Computed values

DFT-r2SCAN run on SrCdGe2As4 (P1) finished: E_form = -0.36 eV/atom
PET-OMat-S (machine-learned potential) run on Hg3Sn2Se5 (I4/mmm) finished: frequency of the lowest Γ-point optical mode (negative values denote imaginary frequencies) = 19.40 1/cm
rVV10 run on CH7N7O4 (Pc), -2% biaxial strain in the (001) plane (remark: doubtful) finished: hole conductivity effective mass (directional harmonic mean) = 3.917 m0
WC run on ZrOs2Sn (Fm-3m) finished: hole conductivity effective mass (directional harmonic mean) = 0.130 m0
DFT-r2SCAN run on Ti2Si (I4/mcm), on the lattice of Ti2Ge finished: single-crystal elastic constant C33 = 242.2 GPa, single-crystal elastic constant C44 = 114.5 GPa, Voigt-Reuss-Hill Poisson ratio ν_VRH = 0.191, polycrystalline longitudinal sound velocity = 7.661 km/s, transverse wave speed cT in a polycrystalline solid = 4.733 km/s, ΘD (elastic) = 615.0 K
optPBE-vdW run on SbTeSe4 (C2) (remark: doubtful: it includes the strain energy of another functional's geometry) finished: total-energy difference E − E(ordered P2/m) = -0.026 meV atom⁻¹
PET-OMat-S (machine-learned potential) run on ScAl3BN5 (Cm) finished: V/N = 10.3 Å^3/atom
DFT-PBEsol run on Cd4Hg2SeTe5 (Cm), at 2 GPa finished: V/N = 32.0 Å^3/atom